First-principles data

Crystal	Symmetry	Theory	Formation energy per atom [eV per atom]
CuSnSb	F-43m	r2SCAN	0.12
SrAg2SiF8	P2/m	r2SCAN	-2.85
VNi4Pd2	P1	r2SCAN	-0.07
Tl3Mn2ScTe6	C2/m	r2SCAN+rVV10	-0.63
SrRu2Sn2B	P4/mmm	r2SCAN	-0.39
LaYIr2B2N2	P4mm	r2SCAN	-1.25
Ca3PdAg2	Cmmm	r2SCAN	-0.41
NiRh2Ir	C2/m	r2SCAN	0.01
CaSc3Fe	Pm-3m	r2SCAN	0.13
Ta3GeB2	P63/mmc	r2SCAN	-0.62
Ru12Zn2P7	P-6	r2SCAN	-0.49
TiFe22B6	Fm-3m	r2SCAN	-0.15